Computed values

When manganese at the cobalt position (4-fold site) in Sr2Co2O5 [P4/mmm, #123] (12.5% Mn) is calculated with DFT (PBE), the lattice parameter a is 5.582 Å, the length of lattice vector c is 3.656 Å, the mean dopant–neighbour distance over the 4 closest atoms is 1.884 Å and the ΔV/V (per-atom volumes) is 0.712 %.